Q: What does r²SCAN give for the (01-12) surface of Li4H in R-3m?
A: The surface energy is 0.48 J/m².

Task: estimate the r²SCAN result for the (210) surface plane of B₂ReY in Pnma, #62.
Answer: surface energy 2.23 J/m²

Task: estimate the r²SCAN result for the (101̄) surface plane of two-layer pseudowollastonite (calcium metasilicate).
Answer: surface energy 0.78 J/m²

Q: What does r²SCAN give for the (011̄2) surface plane of AlNb₃Ti₂ in P3̄m1, #164?
A: The surface energy is 2.11 J/m².

Task: estimate the r²SCAN result for the (401) surface plane of germania (GeO₂) in C2/m, #12.
Answer: surface energy 1.11 J/m²

Task: estimate the r²SCAN result for the (001) surface of Li2BaW2O8 in P21/c.
Answer: surface energy 0.40 J/m²

Task: estimate the r²SCAN result for the (11̄0) surface plane of AlAs₅Cd₂SSi₂Zn in P1, #1.
Answer: surface energy 0.55 J/m²

Q: What does r²SCAN+rVV10 give for the (022̄1) surface plane of HfPbS₃ in R3c, #161?
A: The surface energy is 0.70 J/m².